TaNb2Zn [P4/mmm] / r²SCAN / n(Ta 5d) per atom summed over filled states: 4.1 / centre of gravity of the occupied Ta 5d states with respect to the Fermi energy: -1.77 eV / n(Nb 4d) per atom summed over filled states: 4.5 / centre of gravity of the occupied Nb 4d states with respect to the Fermi energy: -1.85 eV / n(Zn 3d) per atom summed over filled states: 9.9 / centre of gravity of the occupied Zn 3d states with respect to the Fermi energy: -7.14 eV
LaFeN₃ [P1̄, triclinic] / r²SCAN / zz component of the La electric-field-gradient tensor in its principal axis system: 8.06 ×10²¹ V/m² / (V_xx − V_yy)/V_zz at the La site: 0.71 / unsigned quadrupole coupling constant (QCC) of La: 40.1 MHz / highest NQR transition frequency for La: 8.14 MHz / zz component of the Fe electric-field-gradient tensor in its principal axis system: -6.40 ×10²¹ V/m² / (V_xx − V_yy)/V_zz at the Fe site: 0.51
FeMoF5 [C2/c] / r2SCAN+U / volume per atom: 14.5 Å^3/atom
RbLiNp2Te4 [Cmcm] / r2SCAN+rVV10 / d_NN(Li–Te): 2.71 Å / d_NN(Np–Te): 3.14 Å / d_NN(Rb–Te): 3.57 Å
NiPt₂ [Cmcm, orthorhombic] / r²SCAN / real permittivity ε′ at 633 nm: -20 / absorptive part ε_2 of the complex permittivity for 633 nm light: 27
Ni₂Ga₂Si [P3̄m1, trigonal] / r²SCAN / bare intraband plasma frequency ħω_p: 5.56 eV / minimum principal-axis bare plasma energy ħω_p,min: 4.43 eV / ħω of the lowest plasmon: 17.34 eV / opaque-surface solar absorptance α_sol: 45 % / visible light transmittance of a 10 nm film: 26 % / energy width ΔE of the hyperbolic window: 0.00 eV
NdMnGe [P4/nmm] / r²SCAN / bulk modulus: 76 GPa
VAsO2 [C2/m] / r2SCAN+U / shear modulus G: 59.2 GPa / Young's modulus (Y): 155 GPa / lateral contraction ratio ν: 0.31 / crystal density: 5.33 g/cm³ / incompressibility K: 129 GPa / universal elastic anisotropy index: 1.3